DFT (LDA) gives C15 Bi2Rb a mean atomic volume of 35.3 Å^3/atom. DFT (PBEsol) gives Ag5Sb [#155] a crystal density of 10.22 g cm⁻³, an avg. NN distance rNN of 2.908 Å, an a of 5.120 Å, a unit-cell edge length c of 14.19 Å and an average distance from the Ag site to its 12 nearest neighbors of 2.936 Å. DFT (PBEsol) predicts that C6Nb2TaV3 [#174] has a ΔHf of 0.00 eV atom⁻¹. MACE-MPA-0 (machine-learned potential) gives Ag3AuSn4 [#12] an isotropic shear modulus μ (Hill approximation) of 8.50 GPa and an isotropic Young's modulus in the Voigt–Reuss–Hill (VRH) scheme of 24.18 GPa. rev-vdW-DF2 predicts that Ga2SeTe [#156] (remark: without LO-TO splitting) has a top zone-centre optical mode of 282 cm^-1. CHGNet 0.3.0 (machine-learned potential) predicts that B2GeO6Pb [#148] (biaxially strained by -0.5% in the (0001) plane) has an energy difference ΔE with respect to the unstrained lattice of 0.458 meV/atom and a ⟨σ∥⟩ (tension positive) of -1.326 GPa. SevenNet-0 (machine-learned potential) gives N5Ti2Zr3 [#12] (biaxially strained by -3% in the (100) plane) a mean atomic volume of 10.9 Å^3/atom. DFT (PBEsol) predicts that Ti2CGe MAX phase [P63/mmc] (-1.5% uniaxial strain along [0001]) has an energy difference ΔE with respect to the unstrained lattice of 2.765 meV/atom and a uniaxial stress (+ tensile, − compressive) of -3.976 GPa. DFT (LDA) predicts that Au4In7Sb [Amm2] (at 3 GPa) has a mean atomic volume of 22.2 Å^3/atom. MACE-MPA-0 (machine-learned potential) predicts that Fe2Co3Ni3 [P4mm] (+3% biaxial strain in the (001) plane) has a mean atomic volume of 11.5 Å^3/atom. MS2 gives O4SiSn [#82] (remark: doubtful: it includes the strain energy of another functional's geometry) a ΔHf of -2.02 eV atom⁻¹. PET-OMat-S (machine-learned potential) gives AgCo [#65] a ΔHf of 0.47 eV atom⁻¹. DFT (PBEsol) predicts that Ba3S6Y2 [#139] has a hole effective mass (harmonic mean over directions) of 0.644 m₀. DFT (PBEsol) predicts that CsCl-type AgLi [Pm-3m] has a density of states within about 0.2 eV of the Fermi energy of 0.294 states/eV per atom, a ⟨vF⟩ of 10.24 10⁵ m/s, an isotropic shear modulus μ (Hill approximation) of 16.45 GPa, an isotropic Young's modulus in the Voigt–Reuss–Hill (VRH) scheme of 44.61 GPa, a c11 of 57.81 GPa and a c12 of 48.76 GPa. MACE-MPA-0 (machine-learned potential) predicts that Pb4Sn3Se7 [R3m] has a mean atomic volume of 29.1 Å^3/atom. MACE-MPA-0 (machine-learned potential) predicts that CoMnRuSi [#216] (remark: without LO-TO splitting) has a top zone-centre optical mode of 302 cm^-1.